* gaseous BeO⁺, doublet, cation of: beryllium monoxide: ωB97X-D3(BJ) zero-point energy 0.079 eV, harmonic wavenumber 1269 cm-1
* Cp adsorbed on Si-terminated C54-TiSi2(111) precovered with 8.8 Si per nm², 1.36 nm² cell: RPBE//rev-vdW-DF2 (remark: the same calculation in rev-vdW-DF2 missed its lab check on clean surfaces) formation energy (against CH4(g) and H2(g)) 7.10 eV, change in adsorption energy from the clean surface (positive if weaker) 0.47 eV
* monoclinic HfO2 (-111) surface after fluorination (18.3 × 10¹⁴ F atoms/cm²), surface Hf atom (bonded to 3 O and 4 F, and to I of the adsorbate; 1.9 Å below the adsorbate-free surface's top heavy atom) beside reacted HfI4 (split into HfI3 (on F) and I (on Hf)), surface concentration Γ = 0.76 nm⁻²: r²SCAN ΔSCF on r²SCAN+rVV10 geometries (remark: its lab check passed, but had no case like this; the surface is metastable, as it has a lower form; its calibration, in a metal, may not carry over; other products may be lower; less sure, as electrons probably drifted into a level that the hole pulls down; less sure for a transition metal in a compound) core-level Hf 4f7/2 binding energy (from the vacuum level of the adsorbate-free surface, calibrated to one measured line) 24.18 eV
* the reaction TaBr5(g) + 7/3 [AlI3]2(g) + 7 H2(g) → Al3Ta(s) + 5/3 AlBr3(g) + 14 HI(g): CCSD(T) with measured sublimation enthalpies and rev-vdW-DF2's formation energy of the solid reaction enthalpy at 298 K 12.73 eV
* ZB InP, platinum atom occupying an indium lattice site (PtIn), defect charge -1, concentration 1e20 cm⁻³, carrier-phonon scattering not included: HSE06 (partly with r²SCAN force constants) + T-matrix and Boltzmann transport (remark: the same calculation in r2SCAN missed its lab check on dopants that give free carriers; the defect's scattering is probably a little low; rough, as its electronic state depends on the k-points; the force constants are rough) lattice thermal conductivity at 300 K (with only the defect's force-constant change) 23.7 W/(m K)
* lone N2 molecule on a substrate-free, pristine SiO2 sheet with the hexagonal bilayer structure: HSE06-D3(BJ) on r²SCAN+rVV10 geometries (remark: r2SCAN+rVV10 missed its lab check on the few such cases measured; partly strain, at r2SCAN+rVV10's lattice constant) energy relative to the free gas (at the transition state for passing through) 0.83 eV, barrier to pass through the sheet from its physisorption well 0.95 eV, barrier from its well within the opening to the highest point of its way through 0.67 eV
* gas-phase reaction ZrF(NMe2)3 → Zr(NMe2)3 + F: a collision-limit estimate on r²SCAN-D4//PBE0-D3(BJ) (remark: not checked against measurements) log10 of an upper bound on the high-pressure rate constant in s⁻¹ (200 °C) -55.2, log10 of an upper bound on the high-pressure rate constant in s⁻¹ (300 °C) -42.6, log10 of an upper bound on the high-pressure rate constant in s⁻¹ (400 °C) -33.8
* Zn in place of one Ru atom 3.9 Å below the stepped Ru(10-15) surface: RPBE on rescaled rev-vdW-DF2 geometries (remark: the same calculation in rev-vdW-DF2 missed its lab check on pure metals) substitution energy (Zn taken from solid Zn, Ru returned to solid Ru) 0.39 eV
* gas-phase dissociative ionization e⁻ + BMeF2 → BMeF⁺ + F + 2 e⁻: CCSD(T)//ωB97X-D3(BJ) (remark: not checked against measurements) thermochemical threshold energy at 0 K 14.32 eV
* an isolated pair of neutral N and Cr atoms, lowest electronic state found, relative to the separate atoms: scalar-relativistic LDA (remark: not checked against measurements) interaction energy (0.8 Å apart) 54.58 eV, interaction energy (0.9 Å apart) 27.66 eV, interaction energy (1 Å apart) 12.74 eV, interaction energy (1.1 Å apart) 4.069 eV, interaction energy (1.2 Å apart) -1.036 eV, interaction energy (1.3 Å apart) -3.886 eV
* amorphous form of InGaZnO4, O atom (bonded to 1 In, 1 Ga and 1 Zn; to 1 In, 1 Ga and 2 Zn without the defect; 3.66 Å from the defect) at an O vacancy (charge +2; the missing O was bonded to 1 Ga and 2 Zn; nearest metals Zn at 1.9 Å, Ga at 2.1 Å, Zn at 2.6 Å, Zn at 2.8 Å and Zn at 3.3 Å): HSE06 on r²SCAN geometries (remark: such values missed their lab check; a learned potential made the glass) quadrupole coupling C_Q of ¹⁷O 3.65 MHz
* RuAl(110) (clean surface), surface Ru atom (bonded to H, 6 Al and 4 Ru, and to C of the adsorbate; 0.2 Å above the adsorbate-free surface's top heavy atom; one of 2 alike) beside reacted CoCp2 (split into C10H8Co (on Ru) and 2 × H (on Ru)), surface concentration Γ = 1.00 nm⁻²: PBEsol ΔSCF on r²SCAN+rVV10 geometries (remark: its lab check passed, but had no case like this; other products may be lower) core-level Ru 3d5/2 binding-energy shift (relative to the substrate's own line) 0.41 eV